DFT results

Q: What does r2SCAN meta-GGA give for O vacancy near the amorphous Al2O3/amorphous SiO2 interface (3.1 Å from interface 1 in a-SiO2, coordinated by 2 Si) (remark: one site in one model; a metastable level in HSE06; includes a wider rearrangement of the stack; the same calculation in HSE06 missed its lab check)?
A: The (+2/+1) charge transition level above the a-Al2O3 VBM is 1.63 eV and the (+1/0) charge transition level above the a-Al2O3 VBM is 0.54 eV.